Calculated properties

When InAs (space group F-43m) (under a constant hydrostatic pressure of 8 GPa, in tension along [100], other stresses relaxed, stress and strain counted from the hydrostatic state) is calculated with r2SCAN meta-GGA (remark: past the first instability in r2SCAN), the volume change at 20% tensile strain is 4.4 %, the volume change at 22.5% tensile strain is 5.0 %, the volume change at 25% tensile strain is 5.3 %, the volume change at 27.5% tensile strain is 5.5 %, the volume change at 30% tensile strain is 5.4 % and the volume change at 31.2% tensile strain is 5.0 %.
When substitutional Hf on the Al site neighboring substitutional Ca on the Al site in wurtzite AlN (space group P63mc) (charge +1, spin 1/2, about C1 symmetry, nucleus: Hf with 4 N at 1.98 to 2.05 Å, part of the defect, 4.74 Å from the atom with the most spin) is calculated with DD-PBE0 on HSE06 geometries, the ∫(ρ↑ − ρ↓) dV over the atom's Voronoi cell is 0.000 electrons.
We ran r2SCAN+rVV10 on a slab model of the orthorhombic Pca21 HfO2 (011) surface (free-standing, 12 cation layers) (polar axis c, bare) (remark: not checked against measurements; includes the effect of the field from its faces' net charge; it may have no barrier to the lower form; only metastable) and found that its ΔE above the lowest-energy configuration found for the same film is 70 meV per cation.
We ran RPBE//rev-vdW-DF2 on the CCCC(CF)O* → CCCC(C)O* + F* step on the (001) face of Al/Cu-terminated η2-CuAl, indexed with b < c < a (remark: not checked against measurements; the surface itself rearranges) and found that its reaction energy with each species adsorbed separately is -2.06 eV.
When gaseous ReOF4 (name: tetrafluorooxorhenium) is calculated with CCSD(T)//ωB97X-D3(BJ) (remark: not checked against measurements), the adiabatic ionisation energy is 10.53 eV, the EA (vertical) is 2.43 eV, the adiabatic electron affinity (EA_a) is 2.89 eV and the VDE of the anion is 3.33 eV.
When gaseous Zr(iPr)Cl3 (name: trichloro(isopropyl)zirconium) is calculated with binary-encounter-Bethe (BEB) theory on G0W0 levels//ωB97X-D3(BJ) (remark: not checked against measurements), the σ_ion (total, electron impact, 10 eV) is 0.0649 Å², the σ_ion (total, electron impact, 12 eV) is 0.373 Å², the σ_ion (total, electron impact, 15 eV) is 3.23 Å², the σ_ion (total, electron impact, 20 eV) is 8.96 Å², the σ_ion (total, electron impact, 30 eV) is 16.6 Å² and the σ_ion (total, electron impact, 50 eV) is 22.4 Å².
When the gas-phase protolysis NiCp(NO) + HCOOH → Ni(HCOO)(NO) + CpH is calculated with PBE0-D3(BJ)//ωB97X-D3(BJ) (remark: the same calculation in ωB97M-V missed its lab check on transition metals' reaction enthalpies; spin-contaminated), the ΔH_rxn at 298 K is 66.2 kJ mol⁻¹.
When Hf segregant at the Al-terminated Cu(111)/α-Al2O3(0001) coincidence interface (substituting on the most open Cu site, one solute atom per 0.72 nm², matched at 13:4 surface cells, rotated by 13.9°, Al2O3 strained by -4.2% and -4.2%) is calculated with r2SCAN meta-GGA (remark: not checked against measurements; an idealized interface, with no sites tried inside the Al2O3; the cell's two interfaces act on each other across the thin layer; the solute relaxes over 1 Å off that site), the segregation energy relative to a substitutional site in bulk Cu (negative = favorable segregation) is -2.18 eV.
When La on Zr's site next to Y on Zr's site in monoclinic ZrO2 (space group P21/c) (charge -1, spin 1/2, about C1 symmetry, nucleus: Zr with 7 O at 2.04 to 2.34 Å, 4.02 Å from the atom with the most spin) is calculated with HSE06 hybrid DFT (remark: this charge is never the stable one), the ⁹¹Zr nuclear quadrupole coupling constant (NQCC) is 30.1 MHz, the asymmetry of the EFG tensor is 0.52, the ∫(ρ↑ − ρ↓) dV over the atom's Voronoi cell is 0.006 electrons, the integrated s spin density inside the atomic PAW sphere is 0.001 electrons, the p contribution to the site's PAW-sphere spin magnetisation is 0.002 electrons and the atomic d spin population ρ_d (PAW sphere) is 0.002 electrons.
When the reaction O-H* + LaCp3 → O-La(C5H5)2* + CpH (first ligand exchange) on hydroxylated α-Al2O3(0001) (15.3 bridging OH nm⁻²) (1.37 nm² cell) is calculated with rev-vdW-DF2//r2SCAN+rVV10 (remark: not checked against measurements), the overall reaction energy ΔE (isolated reactants → isolated products) is -0.60 eV, the net energy change for adsorption plus surface reaction, starting from separated reactants and excluding product desorption is -0.98 eV and the energy cost of releasing the product molecule from the surface into the gas phase is 0.37 eV.
We ran HSE06 hybrid DFT on substitutional vanadium on the In site in ZB InP (in its lowest form at each charge) and found that its change in defect formation energy at -1.5% volumetric strain under hydrostatic deformation, charge state 0 is -65 meV, its change in defect formation energy at +1.5% volumetric strain under hydrostatic deformation, charge state 0 is 62 meV, its E_form(ε_biax = -2%) − E_form(ε_biax = 0), (001) plane, q = 0 is -88 meV, its E_form(ε_biax = +2%) − E_form(ε_biax = 0), (001) plane, q = 0 is 72 meV, its change in defect formation energy at -1% strain under uniaxial stress along [110], charge state 0 is -21 meV and its change in defect formation energy at +1% strain under uniaxial stress along [110], charge state 0 is 18 meV.
We ran HSE06 hybrid DFT on substitutional F on the O site neighboring substitutional Ag on the Zn site in B4 ZnO (charge +1, spin 1/2, about Cs symmetry, nucleus: Zn with 4 O at 1.96 to 1.99 Å, 3.25 Å from the atom with the most spin, mean of 2 alike) and found that its ⁶⁷Zn electric quadrupole coupling e²qQ/h is 5.00 MHz, its asymmetry of the EFG tensor is 0.60, its ∫(ρ↑ − ρ↓) dV over the atom's Voronoi cell is 0.000 electrons, its integrated s spin density inside the atomic PAW sphere is -0.001 electrons, its p contribution to the site's PAW-sphere spin magnetisation is -0.001 electrons and its atomic d spin population ρ_d (PAW sphere) is 0.003 electrons.
We ran r2SCAN ΔSCF on r2SCAN+rVV10 geometries on an S atom (bonded to 4 F, and to 2 Ru of the surface) of intact adsorbed SF4 on Ru(0001)-(2×2) with 0.25 ML of O in hcp sites (coverage 0.99 per nm²) (remark: its lab check passed, but had no case like this; at best metastable, as a reacted form is lower; a bond of the surface opens) and found that its S 2p3/2 core-level binding energy relative to E_F (calibrated against one experimental peak) is 166.71 eV.
When Si on a lattice site neighboring B on a lattice site in C (space group Fd-3m) (charge 0, spin 1/2, about C3v symmetry, nucleus: C with 4 C at 1.53 to 1.54 Å, 4.8 Å from the atom with the most spin, mean of 3 alike) is calculated with DD-PBE0 on HSE06 geometries, the isotropic ¹³C hyperfine coupling constant is 3.09 MHz, the dipolar ¹³C hyperfine coupling constant T (A∥ = a_iso + 2T) is 0.97 MHz and the ∫(ρ↑ − ρ↓) dV over the atom's Voronoi cell is 0.006 electrons.
When Mn on Ga's site next to a vacancy of N in wurtzite GaN (space group P63mc) (net spin 3 μB at charge +2 and 4 μB at charge +1) is calculated with DD-r2SCAN + one-dimensional multiphonon theory with HSE06 coupling (remark: from an extrapolated curve; such values missed their lab check badly, and real capture can be far faster), the direct non-radiative multiphonon capture cross-section for holes at 300 K, defect initially in charge state +1 is 1.1e-18 cm².
We ran r2SCAN with half a core hole on an O atom (neighbours Ga at 1.82 Å (which has 4 O), Ga at 1.83 Å (4 O), Zn at 2.02 Å (4 O); 2.28 Å from the defect) at an O vacancy (charge +2; the missing O was bonded to 3 Ga; nearest metals Ga at 2.3 Å, Ga at 2.4 Å, Ga at 2.7 Å, Zn at 2.9 Å and Ga at 3.1 Å) in a-GaZnO (Ga:Zn = 2:1) (1 eV broadening, energy scale calibrated to ZnO's measured peak) (remark: such values missed their lab check; a learned potential made the glass; includes a lasting rearrangement of the glass) and found that its O K-edge XANES onset energy at σ = 0.25 Mb is 532.78 eV, its absorption-weighted mean photon energy ⟨E⟩ at the O K edge from 528 to 548 eV is 539.28 eV, its photon energy of the 1st of 2 absorption maxima at the oxygen K edge is 535.9 eV and its absorption peak position E_peak at the O K edge (peak 2 of 2) is 546.1 eV.
When randomly placed Ga atoms on Si sites in TiSi2 (space group Fddd) (2.9 per 100 lattice sites, or 4% of the Si sites) is calculated with DFT (PBEsol), the minimum Ga–Ga nearest-neighbor distance is 2.58 Å, the minimum Ga–Ti nearest-neighbor distance is 2.57 Å, the minimum Ga–Si nearest-neighbor distance is 2.53 Å, the minimum Ti–Ti nearest-neighbor distance is 3.10 Å, the minimum Ti–Si nearest-neighbor distance is 2.50 Å and the minimum Si–Si nearest-neighbor distance is 2.49 Å.
When InAlP2:C (P-4m2, [C] = 6.8×10²⁰ cm⁻³, 6.25% of In sites) (ordered alloy, periodic array of neutral dopants, at the undoped r2SCAN lattice, site symmetry m, no spin-orbit coupling) is calculated with TASK on r2SCAN geometries (remark: not checked against measurements; another form is close in energy, and other methods may prefer it), the ΔE_VBM (doped − undoped, lowest sublevel, maj. spin) is -0.023 eV, the spectral weight carried by the lowest level split from the top of the valence band, for majority spin is 45 %, the ΔE on doping, 2nd-lowest split VBM level (majority spin) is 0.120 eV, the majority-spin spectral weight of the second-lowest VBM sublevel is 30 %, the dopant-induced energy shift of the third-lowest component of the split VBM, majority-spin channel is 0.566 eV and the share of spectral weight in the third-lowest sublevel of the split VBM, majority spin is 8 %.
We ran transition-state theory with Eckart tunneling on PW6B95-D3(BJ)//ωB97X-D3(BJ) on the gas-phase protolysis Pt(CH3)2(cod) + (CH3)3CNH2 → Pt((CH3)3CNH)(CH3)(cod) + CH4 (cod: 1,5-cyclooctadiene) (remark: the same calculation in ωB97M-V missed its lab check on rates) and found that its log₁₀ of the rate coefficient in cm³ molecule⁻¹ s⁻¹ at 100 °C in the high-pressure limit is -38.1, its log₁₀ of the rate coefficient in cm³ molecule⁻¹ s⁻¹ at 200 °C in the high-pressure limit is -33.7, its log₁₀ of the rate coefficient in cm³ molecule⁻¹ s⁻¹ at 300 °C in the high-pressure limit is -30.7 and its log₁₀ of the rate coefficient in cm³ molecule⁻¹ s⁻¹ at 400 °C in the high-pressure limit is -28.5.
When the reaction Zn-O + H2 → Zn-H + H-O of one molecule with one Zn-O bond in ZnSnO3 glass (at one 2.07 Å bond picked as typical, with the attacked Zn bonded to 4 O, and the leaving O to 3 Zn and 1 Sn at angles of 80°, 109° and 125° to the bond) is calculated with r2SCAN+rVV10 (remark: a learned potential made the glass; other bonds change too; reducing the cations instead may be far more favourable; the energy may include a settling of the glass), the ZPVE contribution to the reaction energy ΔE_r (w.r.t. the gas-phase reactant and guest-free glass) is 0.21 eV.
We ran LAK on r2SCAN geometries on an O atom (bonded to 2 In and 1 Ga at 1.84 to 2.18 Å) in a-InGaO (In:Ga = 2:1) (defect-free, quenched sample 6) (remark: such values missed their lab check; a learned potential made the glass; the sign means little, as η is near 1) and found that its NQCC C_Q for ¹⁷O is -3.68 MHz.
When an O atom (bonded to 2 In and 2 Zn; 3.66 Å from the defect) at an O vacancy holding two H (charge 0; as two H on metals; the missing O was bonded to 3 In; nearest metals In at 2.0 Å, In at 2.1 Å, In at 2.2 Å, In at 3.3 Å and Zn at 3.3 Å) in amorphous In-Zn oxide (In:Zn = 5:1) is calculated with HSE06 on r2SCAN geometries (remark: such values missed their lab check; a learned potential made the glass), the NQCC C_Q for ¹⁷O is 3.56 MHz.
When AlCl3/Al3Ta(110) (Al termination, CH3O precoverage 8.6 nm⁻²) (1.4 nm² cell) is calculated with RPBE//rev-vdW-DF2 (remark: the same calculation in rev-vdW-DF2 missed its lab check on clean surfaces; the surface itself rearranges; the layer rearranges into a lower form than its reference; it may split as it lands; it binds differently on the clean surface), the shift in adsorption energy vs. the clean surface (positive if weaker) is 1.60 eV.
When a Ga atom (bonded to 5 O at 1.91 to 2.05 Å) in a-GaZnO (Ga:Zn = 5:1) (defect-free, quenched sample 3) is calculated with LAK on r2SCAN geometries (remark: such values missed their lab check; a learned potential made the glass), the C_Q(⁷¹Ga) is 13.6 MHz.